Computed values

CH2CH adsorbed on Mo(321) was studied in rev-vdW-DF2 (remark: some starts fell apart, so it may be short-lived), where its shortest bond from adsorbate C to surface Mo equals 2.15 Å, its shortest bond from adsorbate H to surface Mo equals 2.02 Å, its longest C-H bond length within the adsorbate equals 1.16 Å and its C-C bond length within the adsorbate equals 1.49 Å.